Computed values

amorphous InGaZnO4 of low density (4.75 g/cm³), O atom (bonded to 1 In and 2 Zn; 4.00 Å from the defect) at an O vacancy (charge 0; the missing O was bonded to 3 In; nearest metals In at 1.9 Å, In at 2.0 Å, In at 3.0 Å, Zn at 3.3 Å and In at 3.6 Å) | LAK on r²SCAN geometries (remark: such values missed their lab check; a learned potential made the glass; the sign means little, as η is near 1) | ¹⁷O C_Q -3.63 MHz